Simulation summary

| formula | symmetry | case | method | WF [eV] |
|---|---|---|---|---|
| Sc3As2Se | Immm | (105) surface | DFT (r2SCAN) | 3.43 |
| trigonal Hf₆CN(0001) slab | P3̄1c | - | DFT (r2SCAN) | 4.46 |
| monoclinic NiHf₃Ge₃(101̄) slab | C2/m | spin-unpolarized | DFT (r2SCAN) | 3.84 |
| NiBeSi | Pnma | (100) surface, no spin | DFT (PBEsol) | 4.63 |